Simulation summary

crystal & space group & case & functional & remark & result \\
\hline
K$_6$CoSe$_4$ & P6$_3$mc, hexagonal & (10-10)-oriented surface, outermost layer K, subsurface 2 K, from the bulk band edges & HSE06 & - & CBM depth below vacuum 0.63 eV \\
zinc blende ZnTe & - & P$_\text{i}$ migration, charge state +1 & r2SCAN & this method missed its lab check & 3D migration barrier 0.79 eV \\
Ti$_2$Rh & I4/mmm, tetragonal & (101)-oriented surface, outermost layer Ti, subsurface Rh & r2SCAN & - & work function Φ 3.31 eV \\
ScIrGe & Pnma, orthorhombic & (100)-oriented surface, outermost layer Sc, subsurface Ir & r2SCAN & - & change in distance of the outermost Sc atoms from the slab midplane on relaxation -0.31 Å \\
MnMoTeO$_6$ & P2$_1$2$_1$2, orthorhombic & (001)-oriented surface, outermost layer 2 O, subsurface Mo & r2SCAN+U+rVV10 & - & surface formation energy 0.28 J/m^2 \\
defect chalcopyrite zinc thiogallate & I-4, tetragonal & F on the S site & r2SCAN with HSE06 band edges & - & emission FWHM at 300 K for hole capture in charge state -1 0.62 eV \\
Zr$_4$C$_2$TeSe & P-6m2, hexagonal & (10-10)-oriented surface, outermost layer Te (out of Zr$_2$Te), subsurface 2 Zr (out of Zr$_2$Se) and 2 C and, on the other side, outermost layer Se (out of Zr$_2$Se), subsurface 2 Zr (out of Zr$_2$Te) and 2 C & r2SCAN & - & surface energy averaged over both terminations 1.61 J/m^2; mean direction-averaged surface stress (tensile positive) 2.0 N/m \\
LaMgPt & P-62m, hexagonal & (10-10)-oriented surface, outermost layer La, subsurface Pt & r2SCAN & - & surface formation energy 1.04 J/m^2 \\
SrLa$_3$Te$_4$ & Cmmm, orthorhombic & (201)-oriented surface, outermost layer SrLa$_3$Te$_4$, subsurface SrLa$_3$Te$_4$ & r2SCAN+rVV10 & - & change in distance of the outermost La atoms from the slab midplane on relaxation -0.24 Å; change in distance of the outermost Sr atoms from the slab midplane on relaxation -0.09 Å \\
iron trigallide (FeGa$_3$) & P4$_2$/mnm, tetragonal & (100)-oriented surface, outermost layer 2 Ga, subsurface FeGa$_2$, from the bulk band edges & r2SCAN & - & CBM depth below vacuum 3.97 eV \\
Mg$_2$Ir$_5$AlB$_2$ & P4/mbm, tetragonal & (100)-oriented surface, outermost layer Mg, subsurface Ir & r2SCAN & - & work function Φ 4.57 eV \\
silicon diselenide (SiSe$_2$) & P2$_1$/c, monoclinic & F on the Se site, site multiplicity 4, Wyckoff letter e, coordinates 0.01 0.05 0.75 & r2SCAN+rVV10 with HSE06 band edges & - & (+1/0) level relative to the valence band maximum 1.22 eV; (+1/0) level's depth below the conduction band minimum 2.03 eV; (0/−1) level relative to the valence band maximum 2.05 eV; (0/−1) level's depth below the conduction band minimum 1.20 eV \\